First-principles data

Compound  Symmetry  System  Theory  Result
Cu3BiS4  Pmn2_1  (010) surface  DFT (r2SCAN)  adsorption energy of H by r2SCAN -0.33 eV; adsorption energy of OOH by r2SCAN 4.102 eV; adsorption energy of H less that of OOH by r2SCAN -4.43 eV
Ti2Hf2N3  C2/m  (31-1) surface  DFT (r2SCAN)  adsorption energy of H by r2SCAN -0.85 eV; adsorption energy of S by r2SCAN -3.69 eV; adsorption energy of H less that of S by r2SCAN 2.84 eV